Relaxed structures from a DFT study of interstitial O near the interface of amorphous ZrO2 on amorphous SiO2

They can include metastable forms and reference structures, such as a clean host or a free molecule. Learned potentials proposed many of the starting structures, and made any amorphous part.

A periodic cell (O151Si35Zr40, charge +2, net moment 2 μB), relaxed in r2SCAN:
226
Lattice="11 0 0 0 11 0 0 0 24.5741" pbc="T T T"
Zr 8.032 7.368 0.106
Si 7.962 2.379 0.236
O 6.986 3.694 0.165
Zr 3.274 10.778 0.204
O 0.734 8.706 0.51
O 1.22 3.277 0.608
Zr 4.329 7.598 0.886
O 7.005 1.249 0.964
O 9.29 2.807 1.105
Zr 10.596 4.642 1.146
O 1.602 0.284 1.278
O 6.242 8.025 1.265
Zr 10.777 10.361 1.333
O 9.024 8.722 1.401
O 8.736 5.846 1.482
Zr 7.235 10.068 1.486
O 3.959 0.863 1.893
O 3.332 9.216 1.947
O 9.012 0.136 2.039
Zr 2.229 2.104 2.119
O 0.644 5.865 2.345
O 4.133 3.353 2.528
O 3.46 6.673 2.499
Zr 5.657 1.949 2.699
O 0.203 1.479 2.993
O 7.382 2.999 3.027
O 0.215 9.123 3.005
O 5.83 10.773 2.959
Zr 9.257 1.887 3.153
Zr 7.884 4.98 3.164
O 9.818 4.124 3.259
Zr 1.703 7.678 3.259
O 7.538 9.104 3.332
Zr 9.346 8.258 3.425
Zr 3.74 10.426 3.533
O 1.6 3.482 3.605
Zr 3.977 5.053 3.702
O 5.967 5.458 3.689
O 2.558 0.977 3.981
O 8.358 6.613 4.342
O 8.202 0.58 4.441
Zr 0.35 5.028 4.365
O 10.95 7.133 4.486
O 2.775 8.744 4.58
O 5.374 1.688 4.652
O 2.209 5.964 4.676
Zr 6.713 10.084 4.894
Zr 1.123 1.889 5.071
O 10.018 2.312 5.254
O 4.714 10.188 5.287
O 3.856 3.859 5.387
O 9.257 9.068 5.369
O 7.652 4.379 5.531
O 6.201 8.159 5.552
O 0.301 0.08 5.742
O 4.507 6.291 5.651
Zr 6.588 6.179 5.753
O 1.3 3.849 5.929
Zr 9.229 0.294 6.149
O 10.222 5.287 6.109
Zr 4.202 8.39 6.242
Zr 9.915 7.343 6.316
Zr 4.477 2.148 6.376
O 2.433 1.548 6.713
Zr 9.092 3.6 6.654
Zr 2.874 5.223 6.681
O 7.344 10.602 6.78
O 8.127 6.744 7.129
O 0.563 8.103 7.21
O 8.451 1.792 7.269
Zr 0.941 10.142 7.361
O 2.856 9.7 7.493
O 4.937 0.531 7.633
O 5.977 2.85 7.609
O 3.313 7.026 7.634
O 0.137 3.112 7.913
O 9.879 10.283 7.91
O 3.492 3.679 7.98
O 1.298 5.572 8.031
O 5.175 8.77 8.028
O 5.891 5.744 8.141
Zr 6.818 0.942 8.308
Zr 1.945 2.267 8.661
O 8.852 4.133 8.683
O 0.937 0.483 8.938
Zr 1.74 7.423 8.919
Zr 7.858 6.061 9.047
Zr 4.091 10.342 9.109
Zr 5.198 3.971 9.263
Zr 10.956 4.633 9.319
O 9.861 6.48 9.347
Zr 4.942 7.348 9.424
O 3.477 1.329 9.633
O 8.56 1.128 9.739
O 0.482 8.893 9.731
O 3.245 8.502 9.812
O 6.154 10.472 9.765
Zr 10.146 10.756 9.846
O 6.999 7.612 9.906
O 3.789 5.771 10.014
O 6.157 2.228 10.081
O 1.546 3.613 10.19
O 6.921 4.673 10.304
Zr 8.087 2.985 10.498
O 1.109 6.216 10.584
O 9.109 9.223 10.779
O 9.967 3.725 11.05
O 4.171 3.635 11.068
Zr 10.472 7.612 11.052
Zr 7.091 9.344 11.162
O 10.705 1.182 11.427
O 5.158 8.306 11.411
O 3.919 10.588 11.398
Zr 2.668 4.95 11.495
Zr 4.277 1.681 11.582
O 0.291 0.046 11.77
O 8.993 6.589 12.073
Si 4.211 9.287 12.312
O 7.582 10.909 12.285
O 2.583 2.093 12.561
O 8.24 2.416 12.582
O 0.445 7.715 12.746
O 5.714 1.683 12.947
Zr 10.297 2.925 12.895
O 3.429 5.832 13.141
O 7.274 8.186 13.142
Si 7.226 1.197 13.162
O 2.975 8.684 13.155
O 0.761 4.303 13.417
Si 8.423 7.062 13.486
O 5.289 9.766 13.476
Si 1.946 1.516 13.936
O 0.334 1.668 13.951
O 2.338 10.973 14.076
Si 0.092 7.699 14.308
Si 6.163 8.671 14.289
O 7.746 5.876 14.36
O 9.481 7.868 14.42
Si 4.274 6.049 14.503
O 5.318 7.325 14.518
Si 2.397 9.436 14.49
O 9.617 4.13 14.621
O 7.589 0.937 14.712
O 5.05 4.639 14.765
Si 0.234 4.731 14.907
O 0.957 8.88 14.971
O 2.622 2.344 15.139
O 0.411 6.302 15.067
Si 8.306 4.806 15.433
O 7.04 9.407 15.434
O 3.416 9.268 15.733
O 3.419 6.316 15.874
Si 7.661 10.865 15.92
O 7.144 3.834 15.983
Si 5.509 3.934 16.155
O 0.623 3.989 16.255
O 4.861 2.473 16.429
O 9.178 10.919 16.501
Si 3.305 2.036 16.571
O 9.091 5.488 16.646
O 3.013 0.511 16.966
O 0.243 1.477 17.123
O 6.747 0.316 17.162
Si 3.32 9.957 17.199
Si 4.127 6.256 17.347
O 4.972 4.857 17.386
Si 0.866 2.951 17.483
O 5.249 7.401 17.589
Si 9.95 0.679 17.72
O 2.471 2.898 17.667
O 4.697 9.911 17.966
O 2.307 9.118 18.132
Si 8.871 5.757 18.228
O 7.523 6.556 18.385
Si 6.131 10.434 18.356
O 9.088 1.834 18.502
O 3.019 6.536 18.491
O 10.119 6.623 18.726
Si 6.375 7.579 18.746
O 6.981 9.085 18.673
O 0.144 3.446 18.843
O 10.304 10.58 18.852
O 8.69 4.371 19.016
Si 2.537 7.926 19.218
Si 9.633 3.116 19.354
O 5.981 0.339 19.659
O 1.153 7.662 19.937
Si 10.624 7.268 20.108
O 5.848 7.194 20.23
O 3.577 8.391 20.388
Si 9.823 10.218 20.361
O 9.807 8.611 20.509
O 8.351 10.781 20.703
Si 6.946 0.537 20.916
O 9.593 2.883 20.962
O 7.116 2.123 21.082
O 10.465 6.154 21.284
Si 4.664 7.566 21.269
O 10.852 10.937 21.386
Si 8.277 2.871 21.907
O 3.918 6.259 21.869
O 6.203 10.956 22.224
O 7.753 4.345 22.305
O 5.345 8.466 22.464
Si 0.376 0.361 22.84
O 0.945 1.893 22.839
Si 10.675 6.567 22.836
O 1.032 7.505 22.787
O 5.14 4.21 22.938
O 2.537 4.122 22.971
Si 3.818 5.149 23.061
O 1.667 10.299 23.146
Si 6.078 9.71 23.211
O 8.479 2.048 23.303
O 9.419 7.427 23.325
Si 6.615 4.623 23.436
Si 1.95 2.815 23.731
Si 1.555 8.69 23.72
O 10.797 5.335 23.893
O 6.674 6.159 23.862
O 7.474 9.341 23.956
O 10.382 0.059 24.053
O 3.144 8.651 24.057
O 3.095 1.805 24.296
O 3.829 5.946 24.465
O 5.239 10.204 24.541

A periodic cell (O151Si35Zr40, charge +2), relaxed in r2SCAN:
226
Lattice="11 0 0 0 11 0 0 0 24.5741" pbc="T T T"
Zr 8.026 7.379 0.092
O 6.938 3.707 0.176
Zr 3.252 10.804 0.204
Si 7.923 2.398 0.254
O 0.692 8.719 0.477
O 1.189 3.28 0.558
Zr 4.32 7.626 0.873
O 6.982 1.266 0.998
O 9.264 2.835 1.095
Zr 10.631 4.668 1.164
O 1.585 0.296 1.281
O 6.238 8.035 1.258
Zr 10.761 10.369 1.308
O 9.014 8.733 1.393
O 8.735 5.862 1.456
Zr 7.228 10.077 1.495
O 3.958 0.879 1.874
O 9.014 0.159 2.03
O 3.298 9.222 1.958
Zr 2.23 2.149 2.085
O 0.637 5.949 2.329
O 4.176 3.369 2.502
O 3.484 6.692 2.489
Zr 5.665 1.958 2.705
O 0.211 1.546 2.999
O 7.386 3.022 3.04
O 0.211 9.137 2.983
O 5.812 10.77 2.96
Zr 9.263 1.92 3.137
Zr 7.895 5.004 3.127
Zr 1.712 7.702 3.23
O 9.829 4.166 3.255
O 7.545 9.123 3.333
O 1.618 3.574 3.438
Zr 9.355 8.264 3.419
Zr 3.719 10.459 3.532
Zr 3.983 5.058 3.682
O 5.983 5.453 3.692
O 2.598 1.062 3.989
O 8.354 6.618 4.325
O 8.197 0.605 4.427
Zr 0.381 5.06 4.386
O 10.962 7.168 4.508
O 2.226 6.012 4.649
O 2.751 8.78 4.589
O 5.409 1.672 4.667
Zr 6.702 10.096 4.889
Zr 1.146 2.037 5.029
O 9.998 2.353 5.251
O 9.269 9.1 5.345
O 4.702 10.191 5.277
O 3.862 3.834 5.353
O 6.188 8.166 5.527
O 7.658 4.386 5.609
O 4.516 6.262 5.642
O 0.303 0.175 5.682
Zr 6.598 6.182 5.739
O 1.272 3.9 5.887
Zr 9.238 0.34 6.106
O 10.2 5.352 6.138
Zr 4.19 8.367 6.201
Zr 9.937 7.402 6.328
Zr 4.459 2.141 6.35
Zr 2.811 5.176 6.626
O 2.396 1.52 6.736
Zr 9.14 3.633 6.667
O 7.374 10.612 6.771
O 8.135 6.816 7.136
O 0.588 8.192 7.237
O 8.482 1.803 7.31
Zr 1.027 10.264 7.259
O 2.894 9.714 7.462
O 4.97 0.523 7.606
O 5.967 2.842 7.586
O 3.286 7.018 7.592
O 9.936 10.244 7.842
O 3.484 3.679 7.964
O 5.183 8.772 7.999
O 0.113 3.045 8.128
O 1.279 5.582 8.059
O 5.916 5.75 8.122
Zr 6.823 0.946 8.277
Zr 1.937 2.286 8.67
O 8.873 4.159 8.722
Zr 1.74 7.445 8.883
O 0.966 0.445 8.967
Zr 7.876 6.076 9.026
Zr 4.098 10.35 9.082
Zr 5.232 3.982 9.208
Zr 0 4.629 9.356
O 9.875 6.493 9.399
Zr 4.958 7.364 9.384
O 3.524 1.342 9.608
Zr 10.145 10.656 9.739
O 8.736 1.134 9.828
O 3.247 8.511 9.781
O 0.489 8.88 9.834
O 6.178 10.49 9.751
O 6.989 7.598 9.917
O 6.242 2.22 10.047
O 3.824 5.774 9.965
O 1.613 3.638 10.249
O 6.938 4.678 10.291
Zr 8.123 3.001 10.478
O 1.142 6.242 10.617
O 9.076 9.156 10.691
O 4.264 3.653 11.04
O 10.004 3.748 11.14
Zr 10.482 7.564 11.086
Zr 7.092 9.345 11.145
Zr 2.759 4.98 11.443
O 5.145 8.32 11.387
O 3.913 10.608 11.368
Zr 4.339 1.693 11.537
O 0.459 10.604 11.716
O 9.006 6.544 12.119
Si 4.193 9.304 12.278
O 7.639 10.891 12.292
O 2.71 2.162 12.585
O 8.235 2.436 12.589
O 0.003 9.911 12.633
O 5.746 1.652 12.923
O 0.457 7.589 12.851
Zr 10.19 3.156 13.012
O 7.263 8.188 13.12
O 2.931 8.724 13.105
Si 7.258 1.184 13.151
O 3.389 5.877 13.152
O 0.282 1.62 13.441
O 5.272 9.783 13.443
Si 8.386 7.053 13.496
O 0.707 4.308 13.72
Si 1.879 1.531 13.808
O 2.242 10.991 14.04
O 7.669 5.862 14.329
Si 6.146 8.693 14.257
Si 0.051 7.673 14.419
O 9.438 7.856 14.444
Si 2.342 9.453 14.449
Si 4.244 6.093 14.505
O 5.295 7.357 14.49
O 7.609 0.951 14.712
O 5.009 4.675 14.743
O 9.535 4.18 14.841
O 0.933 8.876 15.007
O 2.307 2.302 15.162
Si 0.147 4.766 15.17
O 0.326 6.341 15.295
O 7.025 9.42 15.401
Si 8.159 4.877 15.51
O 3.381 9.271 15.671
O 3.458 6.369 15.92
Si 7.647 10.866 15.908
O 7.048 3.824 15.999
Si 5.409 3.899 16.109
O 4.731 2.435 16.224
Si 3.194 2 16.493
O 0.473 4.046 16.541
O 9.16 10.886 16.5
O 8.777 5.724 16.706
O 3.039 0.477 16.943
O 6.718 0.303 17.147
O 0.216 1.435 17.136
Si 3.322 9.921 17.153
O 4.852 4.735 17.388
Si 4.207 6.237 17.373
Si 0.85 2.875 17.61
O 5.51 7.189 17.565
Si 9.936 0.611 17.736
O 2.459 2.845 17.666
O 4.732 9.75 17.855
O 2.301 9.147 18.13
Si 8.886 5.744 18.321
Si 6.124 10.359 18.31
O 3.167 6.643 18.537
O 9.079 1.734 18.56
O 7.032 9.05 18.624
O 10.238 6.512 18.701
Si 6.452 7.545 18.842
O 10.297 10.49 18.838
O 8.787 4.257 18.897
O 7.67 6.541 18.93
O 0.21 3.228 19.044
Si 2.558 7.989 19.247
Si 9.643 3.007 19.413
O 5.924 0.234 19.63
O 1.175 7.641 19.922
Si 10.658 7.214 20.093
O 5.74 7.31 20.263
Si 9.793 10.15 20.348
O 3.505 8.506 20.474
O 9.804 8.541 20.478
O 8.309 10.702 20.674
Si 6.902 0.464 20.881
O 7.065 2.053 21.042
O 9.518 2.847 21.015
O 10.49 6.118 21.283
Si 4.579 7.63 21.326
O 10.802 10.902 21.37
Si 8.177 2.824 21.915
O 3.842 6.293 21.865
O 6.155 10.913 22.198
O 7.657 4.303 22.285
O 5.294 8.448 22.555
Si 0.347 0.364 22.809
O 0.922 1.895 22.781
Si 10.668 6.575 22.83
O 1.015 7.529 22.762
O 2.49 4.14 22.942
O 5.08 4.241 22.947
Si 3.758 5.179 23.057
O 1.642 10.315 23.121
Si 6.053 9.712 23.24
O 8.376 2.016 23.315
O 9.394 7.428 23.286
Si 6.561 4.63 23.444
Si 1.914 2.82 23.687
Si 1.531 8.713 23.7
O 10.801 5.368 23.91
O 6.661 6.165 23.86
O 10.363 0.089 24.034
O 7.465 9.361 23.957
O 3.114 8.685 24.061
O 3.064 1.817 24.261
O 3.774 5.98 24.457
O 5.227 10.222 24.566

A periodic cell (O151Si35Zr40, charge +2), relaxed in r2SCAN:
226
Lattice="11 0 0 0 11 0 0 0 24.5741" pbc="T T T"
Zr 8.031 7.363 0.105
Si 7.936 2.386 0.241
O 6.94 3.688 0.174
Zr 3.256 10.808 0.182
O 0.685 8.718 0.47
O 1.194 3.273 0.556
Zr 4.33 7.639 0.852
O 6.998 1.251 0.989
O 9.277 2.822 1.083
Zr 10.636 4.665 1.158
O 1.595 0.295 1.266
O 6.25 8.035 1.268
Zr 10.772 10.369 1.311
O 9.02 8.718 1.408
O 8.744 5.842 1.456
Zr 7.243 10.067 1.501
O 3.971 0.879 1.854
O 3.3 9.217 1.948
O 9.025 0.15 2.042
Zr 2.24 2.143 2.079
O 0.651 5.944 2.325
O 4.196 3.372 2.491
O 3.509 6.697 2.474
Zr 5.682 1.957 2.685
O 0.226 1.535 2.994
O 7.403 3.019 3.031
O 0.233 9.136 2.983
O 5.826 10.771 2.951
Zr 9.283 1.916 3.14
Zr 7.918 4.998 3.144
Zr 1.736 7.699 3.219
O 9.851 4.157 3.252
O 1.633 3.562 3.436
Zr 9.379 8.279 3.441
O 7.57 9.14 3.358
Zr 3.733 10.456 3.517
Zr 4.016 5.066 3.663
O 6.009 5.473 3.686
O 2.613 1.056 3.971
O 8.385 6.628 4.332
O 8.23 0.612 4.445
Zr 0.408 5.055 4.379
O 10.995 7.166 4.517
O 2.258 6.009 4.629
O 2.773 8.776 4.581
O 5.447 1.67 4.656
Zr 6.717 10.128 4.896
Zr 1.177 2.04 5.032
O 10.03 2.362 5.258
O 3.913 3.852 5.339
O 4.715 10.201 5.266
O 9.323 9.1 5.377
O 6.22 8.187 5.538
O 7.679 4.395 5.584
O 4.545 6.284 5.638
O 0.336 0.181 5.697
Zr 6.624 6.204 5.738
O 1.316 3.907 5.88
Zr 9.27 0.34 6.131
O 10.23 5.337 6.134
Zr 4.213 8.383 6.195
Zr 4.512 2.162 6.34
Zr 9.966 7.383 6.338
Zr 2.848 5.186 6.609
O 2.46 1.558 6.709
Zr 9.147 3.638 6.663
O 7.404 10.617 6.78
O 8.167 6.8 7.142
O 8.508 1.811 7.316
O 0.596 8.189 7.285
Zr 1.042 10.248 7.266
O 2.924 9.737 7.441
O 5.01 0.541 7.598
O 6.014 2.859 7.593
O 3.311 7.028 7.588
O 9.969 10.303 7.906
O 3.533 3.704 7.954
O 1.314 5.572 8.043
O 5.205 8.791 7.996
O 0.146 3.033 8.123
O 5.948 5.769 8.134
Zr 6.86 0.955 8.288
Zr 1.991 2.306 8.642
O 8.905 4.161 8.726
O 1.049 0.455 8.94
Zr 1.78 7.42 8.894
Zr 7.914 6.086 9.048
Zr 4.122 10.373 9.066
Zr 5.269 3.997 9.209
Zr 0.035 4.618 9.345
O 9.923 6.493 9.384
Zr 4.991 7.386 9.38
O 3.574 1.374 9.599
O 6.209 10.503 9.744
O 8.779 1.16 9.844
O 3.267 8.532 9.769
Zr 10.245 10.723 9.809
O 7.031 7.641 9.893
O 0.506 8.878 9.856
O 3.845 5.805 9.97
O 6.277 2.234 10.059
O 1.653 3.642 10.235
O 6.968 4.695 10.296
Zr 8.158 3.01 10.492
O 1.183 6.231 10.592
O 9.152 9.176 10.769
O 4.297 3.675 11.041
Zr 10.508 7.512 11.118
Zr 7.131 9.364 11.138
O 10.037 3.773 11.163
Zr 2.788 4.992 11.446
O 5.173 8.351 11.371
O 3.936 10.632 11.359
Zr 4.361 1.716 11.539
O 0.72 10.426 11.528
O 8.927 6.544 12.032
O 10.644 10.614 12.163
Si 4.2 9.318 12.261
O 7.595 10.91 12.302
O 2.715 2.191 12.573
O 8.252 2.451 12.605
O 5.749 1.694 12.945
O 0.438 7.36 12.851
Zr 10.197 3.197 13.045
O 2.917 8.722 13.045
O 7.235 8.187 13.103
Si 7.258 1.212 13.167
O 3.413 5.878 13.162
Si 8.344 7.024 13.438
O 0.291 1.657 13.456
O 5.239 9.782 13.467
Si 1.893 1.552 13.8
O 0.712 4.329 13.78
O 2.228 10.997 13.966
O 7.65 5.816 14.269
Si 6.14 8.697 14.257
Si 0.024 7.62 14.374
O 9.409 7.801 14.383
Si 2.296 9.452 14.373
Si 4.255 6.089 14.525
O 5.304 7.355 14.519
O 7.615 0.965 14.723
O 5.01 4.665 14.762
O 0.843 8.922 14.838
O 9.54 4.206 14.891
O 2.335 2.292 15.162
Si 0.151 4.794 15.228
O 0.308 6.372 15.379
O 7.037 9.427 15.385
Si 8.141 4.9 15.508
O 3.282 9.241 15.63
O 3.469 6.359 15.941
Si 7.666 10.864 15.904
O 7.052 3.83 16.014
Si 5.413 3.884 16.123
O 4.751 2.411 16.23
Si 3.213 1.98 16.496
O 9.184 10.875 16.481
O 0.49 4.052 16.585
O 8.702 5.807 16.693
O 3.05 0.454 16.925
O 0.233 1.426 17.131
Si 3.315 9.892 17.111
O 6.756 0.287 17.162
O 4.837 4.699 17.407
Si 4.214 6.209 17.395
Si 0.868 2.858 17.627
O 5.536 7.133 17.593
Si 9.95 0.6 17.724
O 2.478 2.818 17.674
O 4.763 9.705 17.735
O 2.325 9.138 18.134
Si 8.889 5.76 18.303
Si 6.122 10.32 18.284
O 9.085 1.721 18.541
O 3.177 6.631 18.556
O 7.03 9.017 18.623
O 10.245 6.523 18.681
O 8.829 4.246 18.808
O 10.305 10.481 18.831
Si 6.466 7.512 18.869
O 7.691 6.516 18.999
O 0.228 3.187 19.067
Si 2.568 7.982 19.255
Si 9.645 2.998 19.389
O 5.881 0.177 19.615
O 1.178 7.644 19.92
Si 10.659 7.215 20.082
O 5.744 7.299 20.287
Si 9.781 10.147 20.336
O 3.514 8.503 20.482
O 9.803 8.539 20.473
O 8.288 10.689 20.636
Si 6.873 0.432 20.855
O 7.03 2.022 21.024
O 9.473 2.86 20.986
O 10.488 6.117 21.27
Si 4.577 7.618 21.34
O 10.767 10.911 21.372
Si 8.139 2.81 21.892
O 3.83 6.281 21.861
O 6.147 10.875 22.182
O 7.611 4.286 22.267
O 5.292 8.417 22.583
Si 0.326 0.366 22.808
O 0.902 1.896 22.778
Si 10.662 6.568 22.821
O 1.005 7.53 22.756
O 2.471 4.142 22.937
O 5.058 4.234 22.974
Si 3.739 5.178 23.062
O 1.623 10.316 23.107
Si 6.059 9.691 23.244
O 8.367 2.01 23.294
O 9.382 7.411 23.282
Si 6.546 4.618 23.452
Si 1.904 2.816 23.677
Si 1.52 8.716 23.69
O 10.803 5.362 23.901
O 6.657 6.149 23.88
O 10.353 0.09 24.042
O 3.104 8.696 24.048
O 7.472 9.351 23.961
O 3.063 1.812 24.232
O 3.751 5.993 24.453
O 5.227 10.203 24.566

A periodic cell (O151Si35Zr40, charge +1, net moment 1 μB), relaxed in r2SCAN:
226
Lattice="11 0 0 0 11 0 0 0 24.5741" pbc="T T T"
O 7.022 3.717 0.143
Zr 8.047 7.378 0.101
Si 7.983 2.396 0.236
Zr 3.286 10.782 0.238
O 0.759 8.711 0.506
O 1.225 3.297 0.56
Zr 4.332 7.595 0.904
O 7.021 1.271 0.963
O 9.307 2.826 1.105
Zr 10.635 4.662 1.179
O 6.248 8.022 1.233
O 1.598 0.299 1.289
Zr 10.784 10.364 1.316
O 9.037 8.745 1.382
O 8.732 5.881 1.489
Zr 7.248 10.091 1.481
O 3.972 0.877 1.897
O 9.033 0.158 2.02
O 3.349 9.241 1.954
Zr 2.243 2.152 2.1
O 0.632 5.948 2.331
O 4.176 3.361 2.512
O 3.458 6.685 2.502
Zr 5.673 1.956 2.733
O 0.216 1.558 2.996
O 7.392 3.023 3.027
O 0.206 9.142 2.993
O 5.83 10.774 2.96
Zr 9.266 1.921 3.139
Zr 7.878 5.012 3.17
O 9.824 4.169 3.256
Zr 1.691 7.698 3.253
O 7.529 9.095 3.296
O 1.63 3.589 3.442
Zr 9.343 8.256 3.408
Zr 3.726 10.467 3.553
Zr 3.944 5.039 3.709
O 5.95 5.448 3.696
O 2.586 1.059 4.001
O 8.344 6.627 4.347
O 8.173 0.595 4.397
Zr 0.363 5.061 4.397
O 10.938 7.17 4.502
O 2.738 8.792 4.587
O 5.361 1.683 4.673
O 2.197 6.02 4.665
Zr 6.707 10.053 4.882
Zr 1.127 2.031 5.04
O 9.979 2.351 5.237
O 9.207 9.1 5.323
O 4.709 10.178 5.286
O 3.821 3.826 5.37
O 6.16 8.135 5.516
O 7.64 4.389 5.556
O 0.263 0.172 5.654
O 4.474 6.25 5.658
Zr 6.547 6.158 5.77
O 1.233 3.898 5.891
Zr 9.198 0.352 6.094
O 10.165 5.356 6.128
Zr 4.164 8.358 6.224
Zr 9.87 7.391 6.318
Zr 4.411 2.13 6.386
Zr 9.105 3.632 6.659
Zr 2.771 5.163 6.664
O 2.343 1.517 6.752
O 7.321 10.619 6.757
O 8.078 6.806 7.136
O 8.404 1.819 7.244
O 0.523 8.186 7.205
Zr 0.974 10.247 7.235
O 2.836 9.675 7.477
O 4.897 0.513 7.633
O 5.91 2.837 7.606
O 3.255 7.003 7.614
O 9.865 10.252 7.803
O 3.426 3.65 7.982
O 1.227 5.605 8.041
O 5.143 8.749 8.002
O 0.047 3.047 8.125
O 5.866 5.737 8.123
Zr 6.78 0.945 8.285
Zr 1.856 2.26 8.716
O 8.788 4.16 8.669
O 0.888 0.422 8.903
Zr 1.681 7.47 8.863
Zr 7.828 6.061 9.032
Zr 4.053 10.331 9.109
Zr 5.15 3.97 9.268
Zr 10.924 4.645 9.35
O 9.82 6.5 9.365
Zr 4.907 7.337 9.405
O 8.543 1.1 9.706
O 3.424 1.288 9.653
Zr 10.078 10.648 9.716
O 3.208 8.488 9.798
O 0.429 8.933 9.8
O 6.115 10.456 9.762
O 6.952 7.595 9.915
O 3.814 5.74 10.013
O 6.122 2.213 10.073
O 1.582 3.712 10.193
O 6.881 4.662 10.298
Zr 8.063 2.984 10.468
O 1.111 6.283 10.598
O 9.053 9.188 10.749
O 9.896 3.763 11.049
O 4.141 3.614 11.085
Zr 10.465 7.601 11.08
Zr 7.043 9.32 11.162
O 0.605 1.738 11.323
O 5.121 8.271 11.422
O 3.896 10.556 11.424
O 10.542 0.954 11.505
Zr 2.66 4.975 11.497
Zr 4.295 1.656 11.571
O 9.025 6.565 12.131
Si 4.194 9.258 12.335
O 7.577 10.867 12.286
O 8.213 2.389 12.547
O 2.677 2.021 12.655
Zr 10.307 2.79 12.819
O 0.415 7.825 12.778
O 5.715 1.643 12.955
Si 7.23 1.17 13.143
O 3.441 5.82 13.17
O 7.284 8.152 13.158
O 2.985 8.642 13.209
O 0.793 4.228 13.335
Si 8.437 7.04 13.531
O 5.296 9.734 13.481
Si 1.964 1.47 13.996
O 0.358 1.64 14.007
O 2.273 10.906 14.124
Si 0.091 7.675 14.337
Si 6.174 8.645 14.295
O 7.762 5.848 14.398
Si 4.29 6.024 14.522
O 5.335 7.299 14.545
O 9.481 7.843 14.49
Si 2.402 9.38 14.548
O 9.634 4.071 14.571
O 7.617 0.917 14.695
O 5.067 4.612 14.789
Si 0.254 4.653 14.813
O 0.417 6.227 14.979
O 0.997 8.781 15.077
O 2.657 2.281 15.195
Si 8.349 4.745 15.421
O 7.052 9.389 15.435
O 3.454 9.271 15.773
O 3.444 6.293 15.901
Si 7.671 10.851 15.905
O 7.174 3.786 15.979
O 0.657 3.947 16.185
Si 5.545 3.912 16.173
O 4.886 2.463 16.485
O 9.182 10.903 16.503
Si 3.333 2.019 16.631
O 9.136 5.402 16.651
O 6.741 0.303 17.136
O 3.053 0.501 17.061
O 0.258 1.462 17.118
Si 3.351 9.941 17.246
Si 0.872 2.949 17.445
O 5.03 4.85 17.405
Si 4.173 6.241 17.361
O 5.289 7.395 17.585
Si 9.965 0.665 17.712
O 2.472 2.901 17.691
O 4.724 9.875 18.02
Si 8.896 5.72 18.22
O 2.327 9.091 18.157
O 7.568 6.558 18.359
Si 6.166 10.423 18.351
O 9.099 1.815 18.498
O 3.075 6.515 18.516
O 10.151 6.571 18.731
Si 6.42 7.578 18.734
O 7.033 9.082 18.655
O 0.129 3.466 18.789
O 10.327 10.567 18.84
O 8.673 4.35 19.034
Si 2.568 7.897 19.237
Si 9.641 3.105 19.342
O 6.038 0.341 19.646
O 1.184 7.609 19.944
Si 10.649 7.233 20.109
O 5.889 7.206 20.22
O 3.601 8.383 20.402
Si 9.86 10.198 20.351
O 9.841 8.59 20.482
O 8.393 10.762 20.712
Si 6.992 0.53 20.912
O 9.637 2.868 20.951
O 7.167 2.115 21.07
O 10.476 6.144 21.302
Si 4.705 7.568 21.27
O 10.903 10.911 21.365
Si 8.322 2.866 21.902
O 3.965 6.256 21.863
O 6.229 10.963 22.211
O 7.792 4.343 22.276
O 5.375 8.479 22.456
Si 0.415 0.353 22.822
O 0.983 1.886 22.802
O 1.052 7.511 22.784
O 2.576 4.119 22.947
O 5.18 4.207 22.917
Si 10.684 6.584 22.851
Si 3.858 5.144 23.055
O 1.704 10.296 23.142
Si 6.095 9.726 23.211
O 8.508 2.053 23.304
O 9.436 7.468 23.313
Si 6.656 4.632 23.407
Si 1.971 2.817 23.708
Si 1.584 8.69 23.72
O 6.718 6.172 23.804
O 10.795 5.364 23.917
O 10.409 0.059 24.023
O 7.49 9.363 23.955
O 3.17 8.643 24.064
O 3.105 1.81 24.297
O 3.869 5.937 24.459
O 5.253 10.233 24.528
